Computed values

When a-In-Ga-Zn-O (In:Ga:Zn = 1:1:4) containing an H_i defect (site-averaged value) is calculated with DFT (r2SCAN) (remark: a learned potential made the glass; not checked against measurements; in r2SCAN it would probably ionise first at some sites), the lowest single-hop barrier (charge -1, H moves among the metals) is 0.69 eV.